Calculated properties

DFT-HSE06 gives the (100) face of Ag-Al compound AgAl3 [P4/nmm] (8.6 Å film) (remark: doubtful: it includes the strain energy of another functional's geometry) a surface energy of 1.0 J/m2.